## SrIrGe3 in No. 107
r2SCAN meta-GGA results
V/N: 20 A^3/atom

## Zn2ZrO4 in No. 12
r2SCAN meta-GGA results
total magnetic moment per atom: 0.0 μ_B/atom

## MgCdO2 in No. 166
AMSET without the carriers' screening of phonons (r²SCAN's bands fitted to HSE06's, with spin-orbit coupling) results
n-type carrier mobility at 900 K computed with AMSET: 18 cm²/Vs
n-type PF_max at 900 K calculated with AMSET: 2.5 μW/(cm K²)
thermoelectric power from AMSET for 10¹⁹ electrons/cm³ at 900 K: -254 uV/K
ZT at optimal n-type doping (T = 900 K, assumed κL): 0.19
AMSET electron mobility along the second-best axis at 900 K: 18 cm²/Vs
inverse electron lifetime due to polar phonons in the impurity-free crystal at 900 K: 332.1 per ps

## BaMnTeO6 (0001) in No. 163
r2SCAN meta-GGA results
surface formation energy: 0.9 J/m^2